Simulation summary

single Mo adatom at a close-packed step of fcc Co(100)
functional: RPBE
remark: the adatom is metastable, as it's lower once it enters or rearranges the surface
first-neighbor distance to Co at the foot of the step: 2.38 angstrom
QTAIM charge at the foot of the step: 0.38 e
absolute value of the Hirshfeld magnetic moment at the step's foot: 1.05 μB